Computed values

crystal	case	theory	remark	result
amorphous In-Zn oxide (In:Zn = 1:2)	O atom (neighbours In at 2.09 Å (which has 5 O), In at 2.10 Å (6 O), Zn at 2.15 Å (5 O), Zn at 2.15 Å (4 O); 2.5 Å from the defect) at interstitial H (charge -1; as H on metal; nearest metals Zn at 1.7 Å, Zn at 1.7 Å, Zn at 1.8 Å, Zn at 2.8 Å and In at 3.2 Å)	HSE06 on r²SCAN geometries	such values missed their lab check; a learned potential made the glass; it may ionize in a larger cell; usually not the lowest form at this charge	¹⁷O QCC (C_Q) -4.08 MHz; EFG tensor asymmetry 0.23
amorphous oxide with a metal composition of In:Ga:Zn = 2:1:2	O atom (bonded to 3 In and 1 Ga; 2.87 Å from the defect) at an O vacancy holding two H (charge +2; as one H on metal and a hydroxyl; the missing O was bonded to 2 In, 1 Ga and 1 Zn; nearest metals Zn at 1.9 Å, In at 2.2 Å, Ga at 2.4 Å, In at 2.6 Å and Zn at 3.2 Å)	r2SCAN	such values missed their lab check; a learned potential made the glass	¹⁷O QCC (C_Q) -1.38 MHz; EFG tensor asymmetry 0.32
amorphous oxide with a metal composition of In:Ga:Zn = 2:1:3	O atom (bonded to 1 In and 2 Ga; 3.24 Å from the defect) at interstitial H (charge -1; as H on metal; nearest metals In at 1.7 Å, Ga at 2.6 Å, Zn at 2.7 Å, Ga at 2.8 Å and Zn at 3.1 Å)	r2SCAN	such values missed their lab check; a learned potential made the glass; usually not the lowest form at this charge; includes a lasting rearrangement of the glass	¹⁷O QCC (C_Q) 4.65 MHz; EFG tensor asymmetry 0.77
amorphous oxide with a metal composition of In:Ga:Zn = 1:3:2	O atom (bonded to 1 In, 1 Ga and 1 Zn; 3.86 Å from the defect) at interstitial H (charge +1; as a hydroxyl; nearest metals Zn at 2.4 Å, In at 2.4 Å, Zn at 2.5 Å, Zn at 2.7 Å and Zn at 2.7 Å)	LAK on r²SCAN geometries	such values missed their lab check; a learned potential made the glass	¹⁷O QCC (C_Q) 4.94 MHz
amorphous In-Ga-Zn oxide (In:Ga:Zn = 5:1:6)	O atom (bonded to 1 In and 2 Zn; 2.84 Å from the defect) at an O vacancy holding one H (charge -1; as H on metal; the missing O was bonded to 1 In and 3 Zn; nearest metals Zn at 1.6 Å, Zn at 1.8 Å, In at 2.0 Å, Zn at 2.2 Å and Zn at 3.1 Å)	HSE06 on r²SCAN geometries	such values missed their lab check; a learned potential made the glass; it may ionize in a larger cell; metals trap two of the electrons, and in HSE06 such forms are almost never as stable as charge +1	¹⁷O QCC (C_Q) -3.52 MHz
amorphous InGaZnO4	O atom (bonded to 2 In and 2 Zn at 2.02 to 2.27 Å), defect-free, quenched sample 5	r2SCAN	such values missed their lab check; a learned potential made the glass	¹⁷O QCC (C_Q) 2.57 MHz; EFG tensor asymmetry 0.37
amorphous In-Zn-O with In:Zn = 1:1	O atom (bonded to 3 In and 1 Zn; to 3 In and 2 Zn without the defect; 3.57 Å from the defect) at interstitial H (charge -1; as a hydroxyl; nearest metals Zn at 2.3 Å, In at 2.5 Å, In at 2.6 Å, In at 2.8 Å and In at 2.8 Å)	HSE06 on r²SCAN geometries	such values missed their lab check; a learned potential made the glass; metals trap two of the electrons, and in HSE06 such forms are almost never as stable as charge +1; includes a lasting rearrangement of the glass	¹⁷O QCC (C_Q) 2.78 MHz
amorphous Ga-Zn-O with Ga:Zn = 1:5	O atom (bonded to 1 Ga and 3 Zn; 2.67 Å from the defect) at an O vacancy holding one H (charge +1; as H on metal; the missing O was bonded to 1 Ga and 2 Zn; nearest metals Ga at 1.9 Å, Zn at 2.0 Å, Zn at 2.6 Å, Zn at 2.8 Å and Zn at 2.9 Å)	LAK on r²SCAN geometries	such values missed their lab check; a learned potential made the glass; includes a lasting rearrangement of the glass	¹⁷O QCC (C_Q) 2.37 MHz
amorphous oxide with a metal composition of In:Ga:Zn = 1:1:2	O atom (bonded to 1 In, 1 Ga and 1 Zn; 2.82 Å from the defect) at an O vacancy (charge 0; the missing O was bonded to 2 In and 2 Zn; nearest metals Zn at 1.7 Å, In at 1.7 Å, In at 2.3 Å, Zn at 3.0 Å and Ga at 3.5 Å)	LAK on r²SCAN geometries	such values missed their lab check; a learned potential made the glass; the structure isn't a minimum in HSE06	¹⁷O QCC (C_Q) 4.05 MHz
amorphous oxide with a metal composition of In:Ga:Zn = 4:1:1	O atom (bonded to 3 In and 1 Zn; 2.86 Å from the defect) at interstitial H (charge -1; as H on metal; nearest metals In at 1.9 Å, In at 2.1 Å, In at 2.9 Å, In at 3.0 Å and Zn at 3.4 Å)	r2SCAN	such values missed their lab check; a learned potential made the glass; usually not the lowest form at this charge	¹⁷O QCC (C_Q) 2.51 MHz; EFG tensor asymmetry 0.41
amorphous oxide with a metal composition of In:Ga:Zn = 2:1:1	O atom (bonded to 1 In, 1 Ga and 1 Zn; 3.86 Å from the defect) at an O vacancy (charge 0; the missing O was bonded to 4 In; nearest metals In at 1.9 Å, In at 2.2 Å, In at 2.6 Å, In at 2.7 Å and Zn at 3.2 Å)	HSE06 on r²SCAN geometries	such values missed their lab check; a learned potential made the glass	¹⁷O QCC (C_Q) 4.13 MHz
amorphous In-Ga oxide (In:Ga = 1:1)	O atom (bonded to 1 In and 2 Ga; 3.56 Å from the defect) at interstitial H (charge -1; as H on metal; nearest metals Ga at 1.7 Å, In at 2.0 Å, In at 2.7 Å, Ga at 3.0 Å and In at 3.6 Å)	r2SCAN	such values missed their lab check; a learned potential made the glass; usually not the lowest form at this charge	¹⁷O QCC (C_Q) 5.46 MHz; EFG tensor asymmetry 0.42
amorphous form of Ga₂O₃	O atom (bonded to 3 Ga; 2.19 Å from the defect) at interstitial H (charge -1; as H on metal; nearest metals Ga at 1.6 Å, Ga at 1.7 Å, Ga at 2.5 Å, Ga at 2.6 Å and Ga at 3.2 Å)	LAK on r²SCAN geometries	such values missed their lab check; a learned potential made the glass; usually not the lowest form at this charge	¹⁷O QCC (C_Q) 4.23 MHz
amorphous In-Ga-O with In:Ga = 3:1	O atom (bonded to 3 In and 1 Ga; 2.65 Å from the defect) at an O vacancy (charge 0; the missing O was bonded to 3 In and 1 Ga; nearest metals Ga at 1.6 Å, In at 1.9 Å, In at 2.4 Å, In at 2.5 Å and In at 3.7 Å)	HSE06 on r²SCAN geometries	such values missed their lab check; a learned potential made the glass; the sign means little, as η is near 1	¹⁷O QCC (C_Q) 1.75 MHz
amorphous In-Ga-O with In:Ga = 2:1	O atom (bonded to 2 In and 1 Ga; to 2 In and 2 Ga without the defect; 2.08 Å from the defect) at an O vacancy holding one H (charge -1; as H on metal; the missing O was bonded to 2 In and 1 Ga; nearest metals In at 1.4 Å, In at 1.9 Å, Ga at 2.2 Å, In at 3.4 Å and In at 3.4 Å)	LAK on r²SCAN geometries	such values missed their lab check; a learned potential made the glass; metals trap two of the electrons, and in HSE06 such forms are almost never as stable as charge +1	¹⁷O QCC (C_Q) 4.25 MHz
amorphous In-Ga-Zn oxide (In:Ga:Zn = 4:2:3)	O atom (bonded to 2 In and 1 Ga at 1.84 to 2.13 Å), defect-free, quenched sample 1	HSE06 on r²SCAN geometries	such values missed their lab check; a learned potential made the glass	¹⁷O QCC (C_Q) 4.96 MHz
amorphous In-Ga-O with In:Ga = 1:2	O atom (bonded to 2 In and 1 Ga at 1.92 to 2.14 Å), defect-free, quenched sample 2	HSE06 on r²SCAN geometries	such values missed their lab check; a learned potential made the glass	¹⁷O QCC (C_Q) 5.85 MHz
amorphous Ga-Zn-O with Ga:Zn = 5:1	O atom (bonded to 3 Ga; 3.80 Å from the defect) at interstitial H (charge -1; as H on metal; nearest metals Ga at 1.5 Å, Ga at 2.0 Å, Ga at 3.2 Å, Zn at 3.3 Å and Ga at 3.6 Å)	HSE06 on r²SCAN geometries	such values missed their lab check; a learned potential made the glass; usually not the lowest form at this charge; includes a lasting rearrangement of the glass	¹⁷O QCC (C_Q) 4.64 MHz
amorphous oxide with a metal composition of In:Ga:Zn = 1:4:1	O atom (bonded to 1 In, 2 Ga and 1 Zn; 3.00 Å from the defect) at an O vacancy (charge 0; the missing O was bonded to 1 In and 2 Ga; nearest metals Ga at 1.6 Å, Ga at 1.7 Å, In at 2.0 Å, Ga at 3.0 Å and Ga at 3.3 Å)	HSE06 on r²SCAN geometries	such values missed their lab check; a learned potential made the glass	¹⁷O QCC (C_Q) -3.39 MHz
amorphous In2O3	O atom (bonded to 3 In at 2.06 to 2.23 Å), defect-free, quenched sample 4	LAK on r²SCAN geometries	such values missed their lab check; a learned potential made the glass	¹⁷O QCC (C_Q) 5.09 MHz
amorphous In-Zn-O with In:Zn = 5:1	O atom (neighbours Zn at 1.99 Å (which has 4 O), In at 2.04 Å (4 O), In at 2.19 Å (6 O), In at 2.35 Å (6 O); 3.23 Å from the defect) at an O vacancy holding one H (charge +1; as H on metal; the missing O was bonded to 3 In and 1 Zn; nearest metals In at 2.0 Å, Zn at 2.5 Å, In at 2.6 Å, In at 2.8 Å and In at 3.0 Å)	LAK on r²SCAN geometries	such values missed their lab check; a learned potential made the glass	¹⁷O QCC (C_Q) -2.83 MHz; EFG tensor asymmetry 0.88
amorphous In-Zn-O with In:Zn = 1:5	O atom (bonded to 1 In and 3 Zn at 2.00 to 2.18 Å), defect-free, quenched sample 1	LAK on r²SCAN geometries	such values missed their lab check; a learned potential made the glass	¹⁷O QCC (C_Q) 5.42 MHz
amorphous oxide with a metal composition of In:Ga:Zn = 1:1:4	O atom (bonded to 1 In, 1 Ga and 2 Zn; 3.49 Å from the defect) at interstitial H (charge +1; as a hydroxyl; nearest metals Zn at 2.5 Å, In at 2.6 Å, Ga at 2.7 Å, In at 2.8 Å and Zn at 2.9 Å)	LAK on r²SCAN geometries	such values missed their lab check; a learned potential made the glass	¹⁷O QCC (C_Q) 2.43 MHz
amorphous oxide with a metal composition of In:Ga:Zn = 1:3:6	O atom (bonded to 1 In and 2 Ga at 1.84 to 2.09 Å), defect-free, quenched sample 2	LAK on r²SCAN geometries	such values missed their lab check; a learned potential made the glass	¹⁷O QCC (C_Q) 4.61 MHz